Simulation summary

* low-density amorphous structure of InGaZnO4 at 5.24 grams per cubic centimetre, Ga atom (bonded to 4 O; 3.16 Å from the defect) at an O vacancy (charge +2; the missing O was bonded to 1 In and 2 Ga; nearest metals Ga at 1.9 Å, Ga at 2.2 Å, In at 2.7 Å, Ga at 3.2 Å and Zn at 3.5 Å): HSE06 on r²SCAN geometries (remark: such values missed their lab check; a learned potential made the glass) quadrupole coupling C_Q of ⁷¹Ga 13.1 MHz